Calculated properties

According to DFT (PBE), the CdIn2Se4 (101) surface [I-42m, no. 121] (thickness t = 5.3 Å) has an E_vac − E_VBM of 5.83 eV. At the PET-OMAD-S (machine-learned potential) level, the N_As defect (site 1 of 5) in As5GaIn4 [Cm, no. 8] (1-in-15 replacement) shows an energy of substitution of 1.02 eV. According to r2SCAN meta-GGA, CdO7Si2Sn [C2, no. 5] has a calculated bandgap of 3.19 eV. According to DFT (PBEsol), the Ca_Ba defect in BaBi6Sr [P4/mmm, no. 123] (1-in-4 replacement) has an energy of substitution of 0.30 eV. At the RPBE level, the CN2Ti3 (001) surface [I4/mmm, no. 139] (thickness t = 19.1 Å) shows a WF of 2.75 eV. According to DFT (PBE), a 2D sheet of AlB3N4 has an E_vac − E_VBM of 5.58 eV. At the DFT (PBEsol) level, a 2D sheet of Br2ClCr shows an E_vac − E_CBM of 4.67 eV. According to DFT (PBEsol), the LiSbTe2 (11-20) surface [P-3m1, no. 164] (thickness t = 4.3 Å) has an E_vac − E_VBM of 4.62 eV. According to DFT (PBE), the O6Sr2TiZr (100) surface [I4/m, no. 87] (thickness t = 8.4 Å) has an E_vac − E_CBM of 3.17 eV. According to DFT (PBE), the O4TaY (100) surface [P21, no. 4] (thickness t = 5.1 Å) has an E_vac − E_VBM of 6.78 eV. At the SevenNet-0 (machine-learned potential) level, Al2CuNiPt [P3m1, no. 156] (remark: without LO-TO splitting) shows a highest-frequency Γ mode without LO–TO splitting of 330 cm⁻¹. At the PET-OMAD-S (machine-learned potential) level, Al2InN7Sc4 [Cm, no. 8] shows a Hill shear modulus of 134.7 GPa and a Young's modulus E in the Hill approximation of 331.6 GPa.